Within r²SCAN, Bi-site Sb (site 2 of 2) in rhombohedral LiIrBi2O6 [No. 146] (1 out of 6) is found to have a mean density of states in a window of roughly ±0.4 eV centred on E_F of 0.393 states/eV per atom. Within WC, V2CS [P63/mmc] is found to have a mean density of states in a window of roughly ±0.4 eV centred on E_F of 0.708 states/eV per atom. Te-site Sb in monoclinic ZrTe2 [No. 12] (1 out of 24) was studied in rVV10, where its mean density of states in a window of roughly ±0.4 eV centred on E_F equals 0.346 states/eV per atom. A neutral vacancy on the Sn sublattice in hexagonal Pd5AgSn3 [No. 193] (36-atom simulation cell) was studied in r²SCAN, where its mean density of states in a window of roughly ±0.4 eV centred on E_F equals 0.405 states/eV per atom. Within MS-B86bl, Sc-site Ta (site 2 of 3) in tetragonal LaSc3Zn4 [No. 123] (1 out of 12) is found to have a mean density of states in a window of roughly ±0.4 eV centred on E_F of 0.848 states/eV per atom. Within TASK, P-site Sb in tetragonal MgPt5P [No. 123] (1 out of 4) is found to have a mean density of states in a window of roughly ±0.4 eV centred on E_F of 0.373 states/eV per atom. Within HSE06, Cu-site Pt in orthorhombic Sr2CuO3 [No. 71] (1 out of 5) is found to have a mean density of states in a window of roughly ±0.4 eV centred on E_F of 0.052 states/eV per atom. Within r2SCAN+SOC, hexagonal Co3Si [No. 194] is found to have a mean density of states in a window of roughly ±0.4 eV centred on E_F of 1.064 states/eV per atom. Within PBEsol, a neutral vacancy on the Ni sublattice (site 5 of 7) in orthorhombic PtNi14Cu [No. 38] (48-atom simulation cell) is found to have a mean density of states in a window of roughly ±0.4 eV centred on E_F of 1.530 states/eV per atom, a spin polarization near the Fermi level of -60.82 %, a cell spin magnetic moment of 25.93 Bohr magnetons and a maximum local spin moment of 0.725 Bohr magnetons. Within r²SCAN, neutral antisite Cu on the Ga sublattice (site 3 of 3) in monoclinic ZrCu6Ga6 [No. 12] (26-atom simulation cell) is found to have a mean density of states in a window of roughly ±0.4 eV centred on E_F of 0.277 states/eV per atom. A neutral C interstitial in monoclinic Co3Ni4Al7 [No. 6] (28-atom simulation cell) was studied in HSE06, where its mean density of states in a window of roughly ±0.4 eV centred on E_F equals 0.286 states/eV per atom. tetragonal FeNi4Zn3 [No. 123] was studied in r²SCAN, where its mean density of states in a window of roughly ±0.4 eV centred on E_F equals 0.480 states/eV per atom, its spin polarization near the Fermi level equals -32.62 % and its maximum local spin moment equals 3.007 Bohr magnetons.